crystal & symmetry & case & functional & remark & E_form [eV per atom] \\
\hline
SnIr & P21/c & - & PBEsol & - & -0.08 \\
Nb3TiSSe7 & Pm & - & r2SCAN+D3(BJ) & - & -1.05 \\
RbK3I4 & Cmmm & - & r²SCAN & - & -1.83 \\
BaSb2Nb2O9 & I4/mmm & - & r2SCAN+D3(BJ) & - & -2.46 \\
CaHfN2 & I41/amd & - & PBEsol & - & -1.66 \\
Ru3CoNb2 & Cmmm & - & RPA@PBEsol & doubtful: it includes the strain energy of another functional's geometry & -0.18 \\
Pb3SnSeSTe2 & Pm & Pm order with 40% unlike pairs & HSE06 & - & -0.45 \\
CuNi6Mn & P4/mmm & - & vdW-DF-cx & doubtful: it includes the strain energy of another functional's geometry & -0.01 \\
Ti5Mo2 & I4/mmm & - & HSE06 & - & 0.04 \\
GaZnPd2Y4 & R-3m & - & PBEsol & - & -0.66 \\
SrLaO2Br & I4mm & - & r²SCAN & - & -3.24 \\
ZrVCu2Ga4 & P4mm & - & WC & doubtful: it includes the strain energy of another functional's geometry & -0.24 \\